DFT results

LDA gives Al$_3$AsS$_6$ (P6$_3$) a 58.4 nm reflectivity calculated with time-dependent DFT of 6.2 %, a 30.4 nm reflectivity calculated with time-dependent DFT of 0.17 %, an absorption length at 58.4 nm (TDDFT) of 25.8 nm and an absorption length at 30.4 nm (TDDFT) of 242.7 nm.
LDA predicts that IrOsRe$_2$ (Pmm2) has a 58.4 nm reflectivity calculated with time-dependent DFT of 42.6 %, a 30.4 nm reflectivity calculated with time-dependent DFT of 0.74 %, an absorption length at 58.4 nm (TDDFT) of 3.7 nm and an absorption length at 30.4 nm (TDDFT) of 22.9 nm.
r²SCAN predicts that Al$_3$BBe$_2$S$_8$ (P-4) has a 58.4 nm reflectivity calculated with time-dependent DFT of 13.9 %, a 30.4 nm reflectivity calculated with time-dependent DFT of 0.29 %, an absorption length at 58.4 nm (TDDFT) of 16.3 nm and an absorption length at 30.4 nm (TDDFT) of 282.7 nm.
LDA gives Li2ThS3 (C2/m) a 58.4 nm reflectivity calculated with time-dependent DFT of 3.8 %, a 30.4 nm reflectivity calculated with time-dependent DFT of 0.40 %, an absorption length at 58.4 nm (TDDFT) of 18.8 nm and an absorption length at 30.4 nm (TDDFT) of 56.1 nm.